Fe2YO4 (R-3m) by r2SCAN+U -> net magnetic moment 0.0 μB/atom
ZnV2Zr3Sb3 (P6_3/mcm) by PBE -> net magnetic moment 0.0 μB/atom
Zr2SeS3 (P-3m1) by r2SCAN+rVV10 -> net magnetic moment 0.0 μB/atom
Ni3Hf3Sb4 (Cm) by r2SCAN+rVV10 -> net magnetic moment 0.0 μB/atom
LiAlSiS4 (I-4) by PBE -> net magnetic moment 0.0 μB/atom
BiPb2Rh3 (P-62m) by r2SCAN -> net magnetic moment 0.0 μB/atom
ZrMnCl6 (R-3) by r2SCAN+U -> net magnetic moment 0.0 μB/atom
Pr4K6Te5 (P-3m1) by r2SCAN (remark: 4f moments left out) -> net magnetic moment 0.0 μB/atom
AlInMn2Zr2 (Cmcm) by r2SCAN -> net magnetic moment 0.0 μB/atom
hafnium disulfide (P6_3mc) by PBE -> net magnetic moment 0.0 μB/atom
Ti4ZrHf (P6/mmm) by r2SCAN -> net magnetic moment 0.0 μB/atom
Ga2NaKH6 (P-31c) by r2SCAN -> net magnetic moment 0.0 μB/atom